[vdW-DF3-opt1] SnPtS₃Te (space group P3m1), uniaxially strained by -0.8% along [112̄0]: density of electronic states g(E) within roughly 0.2 eV on either side of the Fermi level = 0.270 states/eV per atom
[rev-vdW-DF2] CrB-type niobium monoboride, ε_biax = +2% in the (010) plane: density of electronic states g(E) within roughly 0.2 eV on either side of the Fermi level = 0.241 states/eV per atom, ⟨v_F⟩ = 5.535 10⁵ m/s